With B3LYP-D4/C-PCM, we obtain for the first intermediate in the cleavage of the Ti–O bond of the TiO<sub>2</sub> cluster model Ti(OH)<sub>2</sub>F-OTi(OH)<sub>3</sub> by H<sub>3</sub>PO<sub>4</sub> in aqueous solution (3 further explicit waters, etchant at 1 mol/L, a path on which the metal first binds the new group; at this point: with the bond whole and a new group other than water on the metal) a distance between the central Ti and the leaving O of 1.858 Å.